Simulation summary

compound & space group & system & method & remark & result \\
\hline
CaMgSi$_{2}$P$_{4}$(100) slab & I$\bar{4}$, No. 82 & thickness t = 12.6 Å & optB88-vdW & doubtful: it includes the strain energy of another functional's geometry & E$_{surf}$ 0.94 J/m² \\
LaAs$_{2}$(010) slab & P2$_{1}$/c, No. 14 & thickness t = 13.7 Å & r²SCAN & - & ⟨d$_{NN}$⟩ 2.656 Å; separation of the film's two opposite outermost atomic planes 12.04 Å; minimum distance between any two atoms 2.429 Å \\
Lu$_{3}$Ru$_{2}$Ge$_{3}$(010) slab & Cmcm, No. 63 & thickness t = 10.5 Å & HSE & doubtful: it includes the strain energy of another functional's geometry & E$_{surf}$ 1.19 J/m² \\
InAl5P4Sb2 & P1 & - & HSE & - & theoretical largest energy gap near the Fermi level 1.220 eV; theoretical energy separation between the highest filled and lowest empty states 1.220 eV \\
AgIn$_{2}$ & Fm$\bar{3}$m, No. 225 & neutral nitrogen interstitial (N$_{\mathrm{i}}$), In-rich case, periodic cell with 24 atoms & MS-PBEl & doubtful: it includes the strain energy of another functional's geometry & ΔE$_{f}$ 2.92 eV \\
Si$_{4}$C$_{3}$Ge(110) slab & Pmc2$_{1}$, No. 26 & thickness t = 8.6 Å & PET-MAD-S 1.6 (machine-learned potential) & - & E$_{surf}$ 1.53 J/m² \\
Ta$_{2}$VC$_{2}$ & R$\bar{3}$m, No. 166 & - & PET-OMAD-S (machine-learned potential) & - & formation energy -0.60 eV/atom \\
CsRbSr$_{2}$Cl$_{6}$ & Cmmm, No. 65 & - & HSE & - & volume 35.3 Å³/atom \\